Simulation summary

Crystal & Symmetry & Case & measured & Functional & Remark & Result \\
\hline
Ag₂HgGeS₂Te₂ & C2, monoclinic & -4.5% uniaxial strain parallel to [010] & - & r2SCANh & - & calculated smallest direct gap 0.729 eV \\
ordered Mg₀.₅Cd₀.₅GeP₂ & I4̄, tetragonal & - & - & HSE06 hybrid DFT & - & calculated smallest direct gap 2.196 eV \\
Ba₂AgP & R3m, rhombohedral & - & - & TPSS & - & calculated smallest direct gap 0.993 eV \\
SnGeSi₄ & P3m1, trigonal & - & - & HSE06 hybrid DFT & doubtful & calculated smallest direct gap 0.482 eV \\
elpasolite K₂NaAlF₆ & - & - & - & DFT (PBEsol) & - & calculated smallest direct gap 7.000 eV \\
MoSSe & Cm, monoclinic & (100) biaxial strain, ε = +1.5% & - & GW (G0W0 from r2SCAN) & - & calculated smallest direct gap 1.778 eV \\
Al₇NP₆ & I4̄m2, tetragonal & using the Ga₇NP₆ cell parameters & - & DFT-LDA & - & calculated smallest direct gap 1.344 eV \\
ordered K₀.₅Na₀.₅Mg₀.₂₅Zn₀.₇₅P & Fmm2, orthorhombic & - & - & DFT (PBEsol) & - & calculated smallest direct gap 0.880 eV \\
Au2Al2S3Se & C2 & on the lattice of Ag2Al2S3Se & - & PBEsol+SOC & - & calculated smallest direct gap 1.980 eV \\
Li3SbS4 & I-42m & - & - & r2SCAN+D3(BJ)-ATM & - & calculated smallest direct gap 2.696 eV \\
BaHOI & P6₃mc, hexagonal & P = 1.5 GPa & - & GW (G0W0 from r2SCAN) & - & calculated smallest direct gap 6.247 eV \\
Al₂B₂P₃Sb & R3m, rhombohedral & - & - & HSE06 hybrid DFT & - & calculated smallest direct gap 1.470 eV; hole mass (harmonic mean over directions) 0.303 m_e \\
Cu2CdSiS4 & Pmn21 & at 2.5 GPa & Cu2CdSiS4 (orthorhombic, Pmn21) at ambient pressure: band gap 2.45 eV & PBEsol+D3(BJ) & - & calculated smallest direct gap 1.111 eV \\
Mg2Si & Fm-3m & - & smallest direct gap 2.17 eV & r2SCANh & - & calculated smallest direct gap 2.941 eV \\
Cu3TaS2Te2 & Cmm2 & at 4 GPa & - & HSE12s & - & calculated smallest direct gap 2.155 eV \\
RbMg₄Sb₃ & P4/mmm, tetragonal & P = 2 GPa & - & QSGW & - & calculated smallest direct gap 1.508 eV \\
ordered CdSe₀.₅Te₀.₅ & P3m1, trigonal & - & - & DFT (PBEsol) & - & calculated smallest direct gap 0.160 eV \\
CaScLiS₃ & C2/m, monoclinic & - & - & DD-r2SCANH+SOC & - & calculated smallest direct gap 2.947 eV \\
ZnTlAlSe₃Te & P1, triclinic & - & - & HSE06 hybrid DFT & - & calculated smallest direct gap 1.416 eV \\
ordered In₀.₅Ga₀.₅S & Pmn2₁, orthorhombic & -1.6% uniaxial strain parallel to [010] & - & r2SCAN0 & - & calculated smallest direct gap 3.790 eV \\
ordered Mg₀.₂Zn₀.₈Se & I4̄m2, tetragonal & (001) biaxial strain, ε = -3% & - & HSE06 hybrid DFT & - & calculated smallest direct gap 2.632 eV \\
SrLa₂SnO₆ & R3̄, rhombohedral & -4.5% [112̄0] uniaxial strain, lateral dimensions fixed & - & DD-RSH-CAM & - & calculated smallest direct gap 7.484 eV \\
Mg₂Cd₄TeSSe₄ & C2/m, monoclinic & - & - & LC-ωPBE & doubtful & calculated smallest direct gap 4.810 eV \\
stannite Cu2HgGeS4 & I-42m & - & Cu2HgGeS4 (high-temperature orthorhombic, Pmn21): band gap 1.6 eV & HSE06 hybrid DFT & - & calculated smallest direct gap 1.085 eV \\